r2SCAN+rVV10 gives XeF2 adsorbed on dried amorphous SiO2, with strained, exposed Si and 1.4 free OH per nm² (coverage 0.69 per nm², intact) (remark: one small patch, and a learned potential made the glass; the surface is metastable, as it has a lower form; at best metastable, as a reacted form is lower in r2SCAN+rVV10) a shortest bond from adsorbate F to surface Si of 1.78 Å and a largest change in Xe-F bond length on adsorption of 0.203 Å.